First-principles data

Q: What does r²SCAN give for RuCo<sub>8</sub> (I4/mmm, no. 139)?
A: The net magnetization is 1.78 μ_B/atom.

Task: estimate the PBEsol result for CoNiCu (P4/nmm, no. 129).
Answer: net magnetization 0.69 μ_B/atom

Q: What does HSE06 give for Cr<sub>4</sub>CuTe<sub>8</sub> (F-43m, no. 216)?
A: The net magnetization is 0.85 μ_B/atom.

Q: What does HSE06 give for the (100) facet of TaCo<sub>5</sub> (Cmmm, no. 65) (5.3 Å film)?
A: The net magnetization is 1.34 μ_B/atom.